| Crystal | Symmetry | Functional | Remark | Result | experiment |
|---|---|---|---|---|---|
| wurtzite beryllium oxide | P6_3mc, no. 186 | B3LYP | - | ω_max(Γ) with LO-TO splitting 1108 1/cm | zone-centre LO phonon 1085 cm⁻¹ (wurtzite, single crystal, A1) |
| YVO4 (yttrium orthovanadate) | I4_1/amd, no. 141 | B3LYP | - | ω_max(Γ) with LO-TO splitting 966 1/cm | - |
| perovskite YTiO3 | - | PBE0 | - | ω_max(Γ) with LO-TO splitting 697 1/cm | - |
| 3R-copper gallium oxide | - | BLYP | - | ω_max(Γ) with LO-TO splitting 682 1/cm | - |
| Ta3N5 | Cmcm | r2SCAN0 | - | ω_max(Γ) with LO-TO splitting 1000 1/cm | - |
| CuAs2O4 (copper(II) metaarsenite) | P4_2/mbc, no. 135 | HSE06+D3 | - | ω_max(Γ) with LO-TO splitting 837 1/cm | - |
| K3GdF6 | P2_1/c, no. 14 | PBE+D3 | - | ω_max(Γ) with LO-TO splitting 446 1/cm | - |
| YbTe (ytterbium telluride) | Fm-3m, no. 225 | revPBE | the same as without the splitting, since it is a metal in revPBE | ω_max(Γ) with LO-TO splitting 103 1/cm | zone-centre LO phonon 145 cm⁻¹ (IR) |
| olivine-type lithium nickel phosphate | - | B3LYP | - | ω_max(Γ) with LO-TO splitting 1170 1/cm | - |
| inverse spinel magnesium ferrite | Imma, no. 74 | rev-vdW-DF2 | the same as without the splitting, since it is a metal in rev-vdW-DF2 | ω_max(Γ) with LO-TO splitting 617 1/cm | - |
| Li2GeO3 (lithium metagermanate) | Cmc2_1, no. 36 | RPBE | - | ω_max(Γ) with LO-TO splitting 835 1/cm | - |
| Nd2Zr2O7 | Fd-3m | revPBE | - | ω_max(Γ) with LO-TO splitting 714 1/cm | - |
| AlSb (aluminum antimonide) | - | r2SCAN0 | - | ω_max(Γ) with LO-TO splitting 346 1/cm; ωLO(q → 0) 346 1/cm | zone-centre LO phonon 345 cm⁻¹ (ZnS structure, infrared reflectivity oscillator fit) |
| chalcopyrite zinc tin phosphide | - | r2SCAN+rVV10 | - | ω_max(Γ) with LO-TO splitting 364 1/cm | - |
| Cu3N (copper nitride) | Pm-3m, no. 221 | B3LYP | - | ω_max(Γ) with LO-TO splitting 633 1/cm; ωLO(q → 0) 633 1/cm | - |
| 312 MAX phase Ti3GeC2 | - | HSE06+D3 | the same as without the splitting, since it is a metal in HSE06+D3 | ω_max(Γ) with LO-TO splitting 731 1/cm | - |